Simulation summary

PBEsol run on MgZn5O6 (space group Cm), under biaxial strain of -0.75% in the (001) plane finished: CBM effective mass = 0.20 m_e
LDA run on RhP4 (space group Immm), in the CoP4 lattice finished: density of states within about 0.2 eV of the Fermi energy = 0.304 states/eV per atom
PBE run on HfSSe, isolated sheet finished: ionization potential (IP) = 5.85 eV
r2SCAN run on ordered Na0.5Li0.5Ni2O3 (space group P-3m1) finished: density of states within about 0.4 eV of the Fermi energy = 0.374 states/eV per atom, degree of spin polarisation around EF = 95.81 %, maximum local spin moment = 1.323 μ_B
PBEsol run on CoP4 (space group Immm), under 12 GPa finished: calculated Eg = 0.00 eV
PBE run on Nb4V2Ge5 (space group Ibam) finished: formation energy from the elements = -0.43 eV per atom
HSE06 run on Mn2BiI (space group P3m1) finished: calculated Eg = 1.16 eV
GFN1-xTB (tight binding) run on ZrMoS4 (space group P-6m2), under uniaxial strain of +1.6% in the [0001] direction (remark: doubtful: it relaxed to a cell whose proportions differ from the given one's by over 8%) finished: strain-induced change in total energy = 0.965 meV/atom, uniaxial stress (+ tensile, − compressive) = 1.021 GPa
PBEsol run on Mg3Al5 (space group P2/m) (remark: doubtful) finished: density of states within about 0.2 eV of the Fermi energy = 0.389 states/eV per atom
PBE run on LaVBi3 (space group Pbcm) finished: net magnetic moment μ = 0.00 μB per atom
MACE-MPA-0 (machine-learned potential) run on TaNbRu2 (space group P4/mmm) finished: cell volume per atom = 16.2 A^3/atom
SevenNet-0 (machine-learned potential) run on AlV3O6 (space group R3), under uniaxial strain of -1.2% in the [0001] direction finished: cell volume per atom = 10.2 A^3/atom
revPBE run on RbAlPBr (space group Cc) finished: formation energy from the elements = -0.89 eV per atom
HSEsol run on ordered InTe0.5Se0.5, isolated sheet, biaxially strained in plane by +0.75% finished: calculated Eg (direct) = 1.842 eV
SevenNet-0 (machine-learned potential) run on ordered W0.125Mo0.875N (space group Cm) finished: lowest optical phonon frequency at Γ (imaginary shown as negative) = 67.76 cm-1
rSCAN run on LaInO3 (space group P3m1) finished: formation energy from the elements = -2.66 eV per atom
PBEsol run on Co3PdB2 (space group Fmm2), under uniaxial strain of +1.5% in the [001] direction finished: density of states within about 0.2 eV of the Fermi energy = 1.182 states/eV per atom, degree of spin polarisation around EF = -55.21 %, maximum local spin moment = 0.940 μ_B, strain-induced change in total energy = 1.563 meV/atom, uniaxial stress (+ tensile, − compressive) = 3.411 GPa
PBEsol run on ordered In0.5Ga0.5Se0.5Te0.5, isolated sheet (remark: doubtful) finished: CBM depth below vacuum = 4.50 eV
PBEsol run on Pb2BiNbO6 (space group Pmm2) (remark: doubtful: it includes the strain energy of another functional's geometry) finished: formation energy from the elements = -1.65 eV per atom
r2SCAN run on Mn3PtAs (space group P-4m2) finished: cell volume per atom = 19.7 A^3/atom
r2SCAN run on TaMo3CN (space group Cm) finished: shortest center-to-vertex distance in the C coordination polyhedron = 2.106 Å, largest C–ligand distance in the first coordination shell = 2.165 Å
PBEsol run on RuCo3Si4 (space group R3), under biaxial strain of -2% in the (0001) plane finished: (0001) out-of-plane strain = 1.697 %
PBEsol run on NiIn3 (space group Immm) finished: lowest optical phonon frequency at Γ (imaginary shown as negative) = 48.43 cm-1
PET-OMat-S (machine-learned potential) run on MgY2S4 (space group P-6m2) finished: lowest optical phonon frequency at Γ (imaginary shown as negative) = 40.99 cm-1
PBE run on AlB3N2P2, sheet, -3% biaxial strain in its plane (remark: doubtful) finished: ionization potential (IP) = 4.79 eV
PBEsol run on Ca2BiNbO6 (space group Amm2) finished: cell volume per atom = 20.9 A^3/atom
rVV10 run on WSiC2 (space group P3m1), under +3% shear between [11-20] and [1-100] finished: calculated Eg = 0.00 eV
PBEsol run on RuCuAl2 (space group P4/mmm), under biaxial strain of -3% in the (100) plane finished: density of states within about 0.2 eV of the Fermi energy = 0.289 states/eV per atom, mean magnitude of the group velocity on the Fermi surface = 6.807 10⁵ m/s, strain-induced change in total energy = 18.80 meV/atom, mean in-plane stress (negative in compression) = -8.144 GPa
PBE run on ordered PbHf0.5Zr0.5O3 (space group R3m), under biaxial strain of +1.2% in the (11-20) plane finished: strain-induced change in total energy = 2.500 meV/atom, mean in-plane stress (negative in compression) = 2.439 GPa
r2SCAN run on ordered Sc0.6In0.4N (space group R-3m) finished: formation energy from the elements = -1.26 eV per atom
PBEsol run on Sr2MnTeO6 (space group I4/m) finished: density = 5.874 g/cc, mean nearest-neighbor separation = 2.097 Å, lattice parameter a = 5.620 Å, lattice constant c = 8.124 Å, avg. NN distance at the Mn site (4 neighbors) = 2.088 Å
PBEsol run on AlBN2 (space group P3m1), -4.5% (0001) biaxial strain, out-of-plane dimension fixed finished: lowest optical phonon frequency at Γ (imaginary shown as negative) = 292.4 cm-1, average electronic part of the relative permittivity = 4.954